Computed values

am-InGaZnO<sub>4</sub>, O atom (bonded to 2 In and 1 Ga; 3.43 Å from the defect) at interstitial H (charge -1; as H on metal; nearest metals In at 1.9 Å, In at 2.0 Å, Ga at 3.2 Å, Ga at 3.3 Å and Ga at 3.4 Å) by HSE06 on r2SCAN geometries (remark: such values missed their lab check; a learned potential made the glass; usually not the lowest form at this charge; includes a lasting rearrangement of the glass) -> ¹⁷O NMR quadrupolar coupling parameter C_Q 6.48 MHz